{"compound": "Al2C", "space_group": "P-3m1, No. 164", "method": "MS0", "heat of formation [eV per atom]": 0.23}
{"compound": "Ga2ZnGeO6", "space_group": "R3, No. 146", "method": "r²SCAN+D3(BJ)-ATM", "heat of formation [eV per atom]": -1.93}
{"compound": "Hg2Zn3S4Se", "space_group": "I-4m2, No. 119", "method": "DFT-r2SCAN", "heat of formation [eV per atom]": -0.66}
{"compound": "CsLaS2O8", "space_group": "P-3m1, No. 164", "method": "DFT-HSE06", "heat of formation [eV per atom]": -2.27}